Ti3In2 (space group R-3m, rhombohedral) | r²SCAN (remark: doubtful) | D(E) averaged from about 0.2 eV below to about 0.2 eV above E_F: 0.693 states/eV per atom | spin polarization near the Fermi level: -28.70 % | maximum spin magnetic moment on a single atom: 1.060 μ_B
Ag3NbS2TeSe (space group Cm, monoclinic), under biaxial strain of +1% in the (001) plane | HISS | theoretical electronic band gap: 2.29 eV